HfPd4Au4 (space group I4/mmm) was studied in PET-MAD-S 1.6 (machine-learned potential), where its modulus of rigidity (Hill average) equals 46.05 GPa, its Young's modulus E in the Hill approximation equals 124.2 GPa, its elastic constant C11 equals 191.5 GPa, its elastic constant C12 equals 95.46 GPa, its elastic constant C13 equals 116.7 GPa and its elastic constant C33 equals 185.9 GPa.